With HSEsol, we obtain for Tl$_{2}$RbAsF$_{6}$ in Fm$\bar{3}$m an energy at which optical absorption first reaches 10 per micrometre of 6.284 eV, a reflectance (589 nm) of 7.316 %, a n(589 nm) of 1.742, an optical extinction coefficient at a wavelength of 589 nm of 0.000, a n(193 nm) of 2.605 and an optical extinction coefficient at a wavelength of 193 nm of 0.252.
With HSE, we obtain for K$_{2}$TiBr$_{6}$ in I4/m an energy at which optical absorption first reaches 10 per micrometre of 3.060 eV, a reflectance (589 nm) of 12.33 %, a n(589 nm) of 2.083, an optical extinction coefficient at a wavelength of 589 nm of 0.000, a n(193 nm) of 2.194 and an optical extinction coefficient at a wavelength of 193 nm of 0.505.
With r²SCAN, we obtain for ZnLuAlSe$_{4}$ in I$\bar{4}$ an energy at which optical absorption first reaches 10 per micrometre of 3.604 eV, a reflectance (589 nm) of 19.70 %, a n(589 nm) of 2.596, an optical extinction coefficient at a wavelength of 589 nm of 0.000, a n(193 nm) of 1.930 and an optical extinction coefficient at a wavelength of 193 nm of 1.800.
With HSE06+D3(BJ), we obtain for YInCl$_{6}$ in C2/m an energy at which optical absorption first reaches 10 per micrometre of 5.493 eV, a reflectance (589 nm) of 8.074 %, a n(589 nm) of 1.794, an optical extinction coefficient at a wavelength of 589 nm of 0.000, a n(193 nm) of 2.166 and an optical extinction coefficient at a wavelength of 193 nm of 0.295.
With rev-vdW-DF2, we obtain for 4H-SnS$_{2}$ in P6$_{3}$mc (-1% uniaxial strain along [11-20]) an energy at which optical absorption first reaches 10 per micrometre of 2.090 eV, a reflectance (589 nm) of 32.69 %, a n(589 nm) of 3.600, an optical extinction coefficient at a wavelength of 589 nm of 0.483, a n(193 nm) of 1.988 and an optical extinction coefficient at a wavelength of 193 nm of 2.833. Measurements on unstrained SnS2 (P-3m1) find a refractive index of 2.16 (along c).
Calculations on Cs3H2F in I4/mmm with DFT-LDA yield an energy at which optical absorption first reaches 10 per micrometre of 3.027 eV, a reflectance (589 nm) of 10.64 %, a n(589 nm) of 1.968, an optical extinction coefficient at a wavelength of 589 nm of 0.001, a n(193 nm) of 1.387 and an optical extinction coefficient at a wavelength of 193 nm of 0.603.
Calculations on LiAgAl$_{2}$Sn$_{2}$Se$_{8}$ in Imm2 (+1.5% uniaxial strain along [001]) with TASK yield an energy at which optical absorption first reaches 10 per micrometre of 3.066 eV, a reflectance (589 nm) of 21.12 %, a n(589 nm) of 2.662, an optical extinction coefficient at a wavelength of 589 nm of 0.298, a n(193 nm) of 2.709 and an optical extinction coefficient at a wavelength of 193 nm of 1.891.
Calculations on Cd$_{5}$Mg$_{3}$S$_{7}$Te in Cm with M11 yield an energy at which optical absorption first reaches 10 per micrometre of 7.653 eV, a reflectance (589 nm) of 8.751 %, a n(589 nm) of 1.840, an optical extinction coefficient at a wavelength of 589 nm of 0.000, a n(193 nm) of 2.122 and an optical extinction coefficient at a wavelength of 193 nm of 0.000.
Calculations on CaB$_{2}$O$_{4}$ in Cccm with r²SCAN-L yield an energy at which optical absorption first reaches 10 per micrometre of 7.979 eV, a reflectance (589 nm) of 7.102 %, a n(589 nm) of 1.727, an optical extinction coefficient at a wavelength of 589 nm of 0.000, a n(193 nm) of 1.929 and an optical extinction coefficient at a wavelength of 193 nm of 0.056.
With r²SCAN+D3(BJ), we obtain for B$_{3}$N$_{2}$P in Fmm2 (at 1 GPa) an energy at which optical absorption first reaches 10 per micrometre of 2.517 eV, a reflectance (589 nm) of 25.84 %, a n(589 nm) of 3.068, an optical extinction coefficient at a wavelength of 589 nm of 0.009, a n(193 nm) of 1.688 and an optical extinction coefficient at a wavelength of 193 nm of 0.935.
With DD-r²SCANH, we obtain for BaAl$_{2}$TiO$_{6}$ in R$\bar{3}$ an energy at which optical absorption first reaches 10 per micrometre of 6.533 eV, a reflectance (589 nm) of 7.508 %, a n(589 nm) of 1.755, an optical extinction coefficient at a wavelength of 589 nm of 0.000, a n(193 nm) of 2.315 and an optical extinction coefficient at a wavelength of 193 nm of 0.051.
With MGGAC, we obtain for SrCaAl2O5 in Cm an energy at which optical absorption first reaches 10 per micrometre of 5.927 eV, a reflectance (589 nm) of 7.749 %, a n(589 nm) of 1.772, an optical extinction coefficient at a wavelength of 589 nm of 0.000, a n(193 nm) of 2.005 and an optical extinction coefficient at a wavelength of 193 nm of 0.196.